According to HSE06, the Se_As–N_As complex in cubic GaAs (remark: the host may rearrange around N_As–Se_As(-1)) has a μ_spin(q = -1) of 0 μ_B.

At the HSE06 level, the F_i–Va_Ga complex in wurtzite GaN (P6_3mc, no. 186) (remark: v_Ga–F_i(-4) may not be converged; v_Ga–F_i can rearrange into a lower defect) shows a μ_spin(q = -4) of 0 μ_B.

At the HSE06 level, the Si_i–P_Si complex in diamond cubic Si (Fd-3m, no. 227) (remark: P_Si–Si_i(0) has rearranged away from the named sites) shows a μ_spin(q = 0) of 1 μ_B.

At the HSE06 level, the S_O–C_O complex in beta-Ga2O3 (C2/m, no. 12) shows a μ_spin(q = +2) of 0 μ_B and a μ_spin(q = 0) of 0 μ_B.

At the HSE06 level, the Va_O–Zr_Hf complex in monoclinic HfO2 (remark: another spin is within 0.1 eV) shows a μ_spin(q = -2) of 0 μ_B.

According to HSE06, Si on As's site next to a vacancy of B in cubic BAs (F-43m) has a μ_spin(q = 0) of 2 μ_B, a μ_spin(q = -1) of 1 μ_B and a μ_spin(q = -2) of 0 μ_B.

At the HSE06 level, the Ti_Zr–La_Zr complex in monoclinic ZrO2 (P2_1/c, no. 14) (remark: the host may rearrange around La_Zr–Ti_Zr(+1)) shows a μ_spin(q = +1) of 2 μ_B.

At the HSE06 level, the Va_C defect in diamond (C) shows a μ_spin(q = +2) of 0 μ_B, a μ_spin(q = +1) of 1 μ_B, a μ_spin(q = -1) of 3 μ_B and a μ_spin(q = -2) of 2 μ_B.